DFT results

Within harmonic transition-state theory on RPBE//rev-vdW-DF2, loss of one F atom from adsorbed TiF2 to the surface, forming TiF* and F*, on Si-terminated TiSi2 (C54) (111) is found to have a 200 °C forward rate constant, log10(k/s⁻¹) of 8.5, a 300 °C forward rate constant, log10(k/s⁻¹) of 9.2, a 400 °C forward rate constant, log10(k/s⁻¹) of 9.6 and a log10 of the reverse rate constant in s⁻¹ at 300 °C, per site at unit coverages of 9.2.
Within harmonic transition-state theory on RPBE//rev-vdW-DF2, HCOOH(ads) → HCOO(ads) + H(ads) on the Ir(111) surface is found to have a 200 °C forward rate constant, log10(k/s⁻¹) of 9.6, a 300 °C forward rate constant, log10(k/s⁻¹) of 10.2, a 400 °C forward rate constant, log10(k/s⁻¹) of 10.6, a log10 of the reverse rate constant in s⁻¹ at 300 °C, per site at unit coverages of 6.5 and a log10 of the fraction of gas-phase collisions with the surface that lead to reaction at 300 °C of -6.2.
Within harmonic transition-state theory on optB88-vdW//rev-vdW-DF2, Ta(CH3O)2* dissociation into Ta(CH3O)* + CH3O* on the nitrogen-terminated (10-11) surface of ε-TaN (remark: the same calculation in rev-vdW-DF2 missed its lab check on barriers) is found to have a 200 °C forward rate constant, log10(k/s⁻¹) of 4.3, a 300 °C forward rate constant, log10(k/s⁻¹) of 5.9, a 400 °C forward rate constant, log10(k/s⁻¹) of 7.0 and a log10 of the reverse rate constant in s⁻¹ at 300 °C, per site at unit coverages of 5.4.
Within harmonic transition-state theory on r2SCAN+rVV10//rev-vdW-DF2, the reaction Ni(CH2CHCH2)(Cp)* → Ni(CH2CHCH2)* + (Cp)* on Ni-terminated δ-Ni2Si(100) (axes b < a < c) (remark: the same calculation in rev-vdW-DF2 missed its lab check on barriers; the saddle has no imaginary mode on a rigid slab) is found to have a 200 °C forward rate constant, log10(k/s⁻¹) of 11.0, a 300 °C forward rate constant, log10(k/s⁻¹) of 11.4, a 400 °C forward rate constant, log10(k/s⁻¹) of 11.7, a log10 of the reverse rate constant in s⁻¹ at 300 °C, per site at unit coverages of 9.5 and a log10 of the fraction of gas-phase collisions with the surface that lead to reaction at 300 °C of 0.0.
Within harmonic transition-state theory on rev-vdW-DF2, Ru(10-11): cyclo[CH(O)CHCHCHCH]* → cyclo[CCHCH(O)CHCH]* + H* (remark: this method missed its lab check on barriers) is found to have a 200 °C forward rate constant, log10(k/s⁻¹) of 8.2, a 300 °C forward rate constant, log10(k/s⁻¹) of 9.1, a 400 °C forward rate constant, log10(k/s⁻¹) of 9.7 and a log10 of the reverse rate constant in s⁻¹ at 300 °C, per site at unit coverages of 7.4.
the reaction MoCp(CO)* → Mo(CO)* + (Cp)* on Mo(110) was studied in harmonic transition-state theory on RPBE//rev-vdW-DF2 (remark: close to its periodic image, so may depend on the cell's size), where its 200 °C forward rate constant, log10(k/s⁻¹) equals 2.4, its 300 °C forward rate constant, log10(k/s⁻¹) equals 4.2 and its 400 °C forward rate constant, log10(k/s⁻¹) equals 5.5.
Within harmonic transition-state theory on RPBE//rev-vdW-DF2, the surface reaction Rh(CH2CHCH2)3(ads) + O(ads) → Rh(CH2CHCH2)2(ads) + CH2CHCH2O(ads) on Rh(111) bearing 10.2 preadsorbed O per nm² (slab area 1.57 × 10⁻¹⁴ cm² per cell) (remark: only an estimate, as no saddle converged; may be too fast, as any rise to the separated fragments isn't counted) is found to have a 200 °C forward rate constant per site at unit coverages, log10(k/s⁻¹) of 5.7, a 300 °C forward rate constant per site at unit coverages, log10(k/s⁻¹) of 7.0 and a 400 °C forward rate constant per site at unit coverages, log10(k/s⁻¹) of 8.0.
Within harmonic transition-state theory on RPBE//rev-vdW-DF2, the reaction Al(C2H5)F(a) → Al(C2H5)(a) + F(a) on Al-terminated γ-TiAl(110) is found to have a 200 °C forward rate constant, log10(k/s⁻¹) of 9.8, a 300 °C forward rate constant, log10(k/s⁻¹) of 10.4, a 400 °C forward rate constant, log10(k/s⁻¹) of 10.8 and a log10 of the reverse rate constant in s⁻¹ at 300 °C, per site at unit coverages of 12.6.
the dissociation of adsorbed C2 into 2 C adatoms on Al/Ni-terminated NiAl(110) was studied in harmonic transition-state theory on RPBE//rev-vdW-DF2 (remark: a much lower path may exist), where its 200 °C forward rate constant, log10(k/s⁻¹) equals -9.2, its 300 °C forward rate constant, log10(k/s⁻¹) equals -5.4, its 400 °C forward rate constant, log10(k/s⁻¹) equals -2.6 and its log10 of the reverse rate constant in s⁻¹ at 300 °C, per site at unit coverages equals -1.9.
Within harmonic transition-state theory on rev-vdW-DF2, the reaction Ti(CH3CH(CH3)O)* → Ti(CH3C(CH3)O)* + H* on N/Ti-terminated TiN(100) (remark: this method missed its lab check on barriers; the barrier may be too low, as DFT didn't follow the whole path) is found to have a 200 °C forward rate constant, log10(k/s⁻¹) of 5.1, a 300 °C forward rate constant, log10(k/s⁻¹) of 6.6, a 400 °C forward rate constant, log10(k/s⁻¹) of 7.7 and a log10 of the reverse rate constant in s⁻¹ at 300 °C, per site at unit coverages of 13.1.
Mo(NH2)(CO)4* → Mo(NH)(CO)4* + H* on the Mo/N-terminated β-Mo2N(001) surface was studied in harmonic transition-state theory on optB88-vdW//rev-vdW-DF2 (remark: the same calculation in rev-vdW-DF2 missed its lab check on barriers; only an estimate, as no saddle converged), where its 200 °C forward rate constant, log10(k/s⁻¹) equals 3.8, its 300 °C forward rate constant, log10(k/s⁻¹) equals 5.7, its 400 °C forward rate constant, log10(k/s⁻¹) equals 7.0 and its log10 of the reverse rate constant in s⁻¹ at 300 °C, per site at unit coverages equals 3.9.
the dissociation of cyclo[CH(SiI)CHCHCHCH]* into cyclo[CH(Si)CHCHCHCH]* and I* on the Si-terminated (011) surface of MnP-type RhSi (axes b < a < c) was studied in harmonic transition-state theory on RPBE//rev-vdW-DF2 (remark: the saddle has no imaginary mode on a rigid slab), where its 200 °C forward rate constant, log10(k/s⁻¹) equals 7.9, its 300 °C forward rate constant, log10(k/s⁻¹) equals 8.7, its 400 °C forward rate constant, log10(k/s⁻¹) equals 9.2 and its log10 of the reverse rate constant in s⁻¹ at 300 °C, per site at unit coverages equals 9.9.